Calculated properties

Q: What does HSE give for O replacing N near the interface of Si3N4 on the polar Al0.25Ga0.75N surfaces (cation-polar (0001) Al0.25Ga0.75N/Si3N4 interface #1, site 4.1 Å into Al0.25Ga0.75N) (remark: one site in one model; shallow levels aren't counted)?
A: The stable charge state for EF from EV to EC in Al0.25Ga0.75N is 1 e.